Simulation summary

crystal	case	functional	remark	result
monoclinic (P21/c) HfO2 with Al on 3.12% of the cation sites, Gd on 3.12% of the cation sites and compensating vacancies on 1.56% of the O sites	stress-free, one quasi-random Hf30AlGdO63 cell	r2SCAN+rVV10	not checked against measurements	Hill bulk modulus, BH 190 GPa; Hill-averaged shear modulus 101 GPa
Mo(110) whose terrace holds 0.9 O atoms per nm²	etch step *MoO + *O → MoO2(g) (the Mo is an adatom, and takes O from the terrace), cell area 1.12 nm²	RPBE//r2SCAN+rVV10	not checked against measurements; its electronic state is in doubt	ΔE_reaction (product adsorbed, most stable form found) 0.03 eV
the transition state of the gas-phase reaction SiCl3(CH2CH2CH3) + SiH3OH → SiCl2(OSiH3)(CH2CH2CH3) + HCl	singlet path; second reactant: a molecular model of a lone silanol, in its smallest model; surface modeled: silica	ωB97X-D3(BJ)	-	Si···Cl separation in the bond undergoing cleavage 2.54 angstrom; Mayer bond order (MBO) of the Si–Cl bond being broken 0.53; H···O separation in the bond undergoing cleavage 1.05 angstrom; Mayer bond order (MBO) of the H–O bond being broken 0.64; bond-forming Si···O distance 1.76 angstrom; Mayer's bond order for the nascent silicon-oxygen bond 0.85
the intermediate in the aqueous cleavage of the Si-C bond of SiF3-CH3 (a cluster model of a low-k organosilicate) by OH⁻ with N(CH3)4⁺	3 further explicit waters, etchant at 1 mol/L, its parts already together, associative path; at this point: adduct	ωB97M-V/SMD//B3LYP-D4	-	Wiberg bond index (WBI) for the Si-C bond to the departing group 0.77; charge of the central Si in Knizia's intrinsic atomic orbital scheme 1.91 e; intrinsic atomic orbital (IAO) charge of the departing carbon -0.94 e; Wiberg bond order (WBO) of the new silicon–oxygen bond 0.68
gaseous BiH2(hmds)	hmds: bis(trimethylsilyl)amido	PBE0-D3(BJ)	-	permanent dipole moment 1.29 D; HOMO level -6.66 eV; theoretical E_gap (HOMO-LUMO) 5.78 eV; E_ZPVE 634.0 kJ/mol; S° at T = 298 K 577 J/(mol K); harmonic wavenumber of the strongest infrared band 1792 cm-1
wurtzite AlN with Sc on 8.33% of the cation sites	(0001) film at +2% biaxial strain, one quasi-random Al44Sc4N48 cell	r2SCAN+rVV10	the same calculation in HSE06 missed its lab check	theoretical Eg (counting any defect levels) 4.31 eV
SiBr₄_ads → SiBr₃_ads + Br_ads on silicon-terminated tetragonal WSi₂(112)	-	harmonic transition-state theory on RPBE//rev-vdW-DF2	-	log10 of the reverse reaction rate per site in s⁻¹ at unit coverages and 300 °C -4.5; log₁₀ of the surface reaction probability per collision from the gas phase at 300 °C -9.5
interstitial H near the interface of SiO2 on Si(111)	0.1 Å into the amorphous SiO2 from interface 2, bonded to 2 Si at charge +1, bonded to 1 Si at charge -1	TASK	one site in one model; shallow levels aren't counted	equilibrium charge state at EF = E_VBM of Si 1 e; thermodynamically stable charge state for EF at the Si CBM -1 e
Si(100)-(2×1) with 0.5 ML NH₂ and 0.5 ML H (one of each on every dimer, NH₂ all on one side of the row)	band of the wag of NH2 bonded to Si (mixed with the Si-N stretch of NH2 bonded to Si; 4 modes per cell) at the reacting site before the step N-H* + MoO2Cl2 → N-MoO2Cl* + HCl, simulation cell of 1.2 nm²	GGA-PBEsol	not checked against measurements; rough, from few k-points	integrated IR absorption intensity per cell, summed over both in-plane polarisations 860 km/mol
cleavage of the HfCl(OH)–Cl bond in gas-phase HfCl₂(OH)	-	r2SCAN-D4//ωB97X-D3(BJ)	not checked against measurements; the spin-orbit correction may lower a closed shell slightly too much	bond dissociation energy at 0 K 5.43 eV
bare Cu(111)	reaction IiPr → C9H15N2* + H* (by C-H scission; IiPr = 1,3-diisopropylimidazol-2-ylidene), 1.48 nm² cell	RPBE//r2SCAN+rVV10	r2SCAN+rVV10 missed its lab check on barriers	reaction barrier from the adsorbed state 1.80 eV; saddle-point energy relative to the isolated reactants 1.49 eV
amorphous ternary oxide containing indium and gallium in a mole ratio of 1 to 5	H atom (of a hydroxyl; nearest O at 0.997 and 1.67 Å; its O has Ga at 1.90 Å (which has 4 O), Ga at 1.93 Å (5 O)) at an O vacancy holding two H (charge +2; as one H on metal and a hydroxyl; the missing O was bonded to 1 In and 3 Ga; nearest metals Ga at 1.9 Å, Ga at 2.2 Å, Ga at 2.3 Å, In at 2.5 Å and Ga at 3.6 Å)	LAK on r2SCAN geometries	such values missed their lab check, which had only other elements; a learned potential made the glass	²H QCC (C_Q) 0.196 MHz; quadrupolar asymmetry parameter ηQ 0.10
polar orthorhombic (Pca21) ZrO2 with Ti on 6.25% of the cation sites	(111) film at +1% biaxial strain, one quasi-random Zr30Ti2O64 cell, single domain, axis 1 the long one and 3 along the polarization as counted from fluorite	r2SCAN+rVV10	-	frozen-ion piezoelectric constant e33 0.65 C/m²; ion-relaxation contribution to e33 -2.72 C/m²; clamped-ion C33 421 GPa
otherwise clean Si(001)-2×1 with one P atom substituted at the nearest equivalent top-layer site that is not bonded to the site	reaction H* + H* → H2(g) (recombinative desorption) at neighbouring atoms of two dimers in one row (Si-H and Si-H), surface supercell of 2.36 nm²	RPBE//r2SCAN+rVV10	not checked against measurements; a bare dimer is flat rather than buckled in some state	net reaction energy to the desorbed, separated products 1.47 eV; ΔE_rxn (adsorbed products, before desorption) 1.92 eV
clean rhodium (111) surface	reaction TiCl3* → TiCl2* + Cl* (further dissociation; following TiCl4 → TiCl3* + Cl*; the grafted Ti is bonded to three Rh of the surface), surface supercell of 0.99 nm²	transition-state theory on RPBE//r2SCAN+rVV10	not checked against measurements; its electronic state is in doubt; r2SCAN+rVV10's magnetism here may be an artefact	log k (base 10, s⁻¹), 100 °C 6.2; log k (base 10, s⁻¹), 200 °C 7.4; log k (base 10, s⁻¹), 300 °C 8.3; log k (base 10, s⁻¹), 400 °C 8.8
Si₂N₂O on (001) silicon	Si atom (bonded to 2 N at 1.74 to 1.79 Å and 2 Si at 2.39 to 2.40 Å; 0.7 Å into the Si from the interface) in a stack	HSE06 ΔSCF	atoms' shifts narrowly missed their lab check; one small model of the interface; the frozen core made Si's shifts 12% too large in test molecules	Si 2p core-electron binding energy shift (ΔCEBE), with the average inside the silicon set to zero 1.62 eV